Computed values

r2SCAN gives W2Ni3Pt4 (C2/m) a total magnetic moment per atom of 0.00 μB/atom.
HSE06 gives Hg2CdTeSe2 (Cmc2_1) a calculated electronic band gap of 0.46 eV.
r2SCAN+rVV10 gives ZnAlON (Pmc21) a cell volume per atom of 10.9 Å^3/atom.
r2SCAN gives a neutral S vacancy in Ag2MgGeS4 (Pc) a vacancy-induced Δμ_tot of 0.00 μB.
r2SCAN+rVV10 predicts that a (011) slab of Hf3ZnN (Cmcm) has a specific surface energy of 2.35 J m⁻².
r2SCAN gives a neutral O vacancy in RuNbO4 (C2/m) a vacancy-induced Δμ_tot of 0.96 μB.
DD-r2SCANH with spin-orbit coupling gives Sr6ZrO8 (Fm-3m) a DD-r²SCANH Eg(min. direct) − Eg(fundamental) of 0.00 eV.
r2SCAN predicts that the (10-10) surface of Sc2Co3Ir (P63/mmc) has a specific surface energy of 1.95 J m⁻².
the study of doping limits (r2SCAN, against HSE06's band edges) predicts that HfTiO4 (P2_12_12) has an n-type pinning energy below the CBM of -0.28 eV and a p-type Fermi-level pinning energy above the valence-band maximum of 1.83 eV.
r2SCAN+rVV10 predicts that a (0001) slab of La2I2Br (R-3m) has a workfunction of 3.66 eV.
r2SCAN+U+rVV10 predicts that Ba2CuF6 (Cmce) (remark: the magnetic order is undecided) has a total magnetic moment per atom of 0.11 μB/atom.
r2SCAN gives Zr5Ir3 (P6_3/mcm) a total magnetic moment per atom of 0.00 μB/atom.
the study of a defect (r2SCAN, against HSE06's band edges) gives C in an interstitial position (C_i) in La3YO6 (R-3) a defect formation energy at mid-gap under the most favorable growth conditions of 3.75 eV and an interstitial formation energy at mid-gap (elemental reference) of 3.75 eV.
r2SCAN predicts that Zn15MoO16 (Cm) has a maximum local magnetic moment of 1.28 μB, a μ0M of 0.00 T, an abs((N_↑ − N_↓)/(N_↑ + N_↓)) at EF of 0.00 % and a magnetic energy difference ΔE = E_other − EFM (lowest-energy other order) of -15 meV per magnetic atom.
the study of a defect in HSE06 (with r2SCAN's lattice and size correction) gives Cu on Zn's site in Sr2ZnS3 (Pnma) a donor level below the CBM (HSE06) of 3.31 eV, a defect acceptor ionization energy EA − EV calculated with HSE06 of 0.95 eV and a HSE06 ionization energy of the deepest defect level, measured from the nearer band edge of 0.95 eV.
HSE06+D3 predicts that GaSiTe (R-3m) has a formation energy per atom of -0.24 eV/atom.